RPBE + transition-state theory with a kT/h prefactor predicts that intact Al–O bond near the amorphous Al2O3/amorphous InGaZn4O7 interface (1.3 Å into the amorphous Al2O3 from interface 2, total charge 0, reaction: among the atoms of Al-O + HF, a step that breaks Ga-O, In-O, Zn-F, Zn-O, O-Al, O-H, Al-O and Al-O and forms In-O, Zn-O, O-Al, O-H, O-Al, Al-O, Al-F and Al-F) (remark: one path at one site in one model; a more direct path may be much lower; more than one step, with one saddle converged; not checked against measurements) has a log10(k_f/s⁻¹) with zero-point energy correction at 125 °C of -6.5, a log10(k_f/s⁻¹) with zero-point energy correction at 400 °C of 1.7, a log10 k_−1 (k_−1 in s⁻¹, reverse step, ZPE-corrected) at 125 °C of -5.2 and a log10 k_−1 (k_−1 in s⁻¹, reverse step, ZPE-corrected) at 400 °C of 2.4. LC-ωPBE + transition-state theory with a kT/h prefactor gives a Si DB with three O nearest neighbours near the interface of SiO2/4H-SiC, polar faces (4.6 Å into the amorphous SiO2 from interface 1, the Si face, (0001), of 4H-SiC against SiO2, total charge 0, reaction: Si• + H2 → Si-H + H) (remark: one path at one site in one model; the same calculation in HSE06 missed its lab check) a log10(k_f/s⁻¹) with zero-point energy correction at 125 °C of 7.8, a log10(k_f/s⁻¹) with zero-point energy correction at 400 °C of 10.1, a log10 k_−1 (k_−1 in s⁻¹, reverse step, ZPE-corrected) at 125 °C of 10.1 and a log10 k_−1 (k_−1 in s⁻¹, reverse step, ZPE-corrected) at 400 °C of 11.5.